formula & symmetry & method & volume [Å³/atom] \\
\hline
Zr3Co2RhGa3 & P-62m, #189 & r2SCAN meta-GGA & 16.0 \\
Y4NSe2S & P2/m & r2SCAN meta-GGA & 20.9 \\
Y3Zn4In2 & C2/m, #12 & r2SCAN meta-GGA & 21.7 \\
In3TeCl7 & Cm, #8 & r2SCAN+rVV10 & 28.1 \\